Computed values

1. K2SrOsO6 (space group Fm-3m): SevenNet-l3i5+D3(BJ) (machine-learned potential) incompressibility 72 GPa
2. Zr6Ag3AlIn2 (space group Cmmm): PET-MAD-S 1.6 (machine-learned potential) incompressibility 99 GPa
3. HfNb3CN3 (space group P3m1): SevenNet-l3i5 (machine-learned potential) incompressibility 300 GPa
4. NaLa2InTe4 (space group P2/m): DFT-PBEsol incompressibility 30 GPa
5. In5N3As2 (space group R-3m): PET-OMat-S (machine-learned potential) incompressibility 96 GPa
6. FePtCu2 (space group P4mm): DFT-PBEsol incompressibility 193 GPa
7. VMoSi2C4 (space group P3m1): DFT-PBEsol incompressibility 224 GPa
8. SrBa2PbTeSe3 (space group Pm): optB88-vdW incompressibility 39 GPa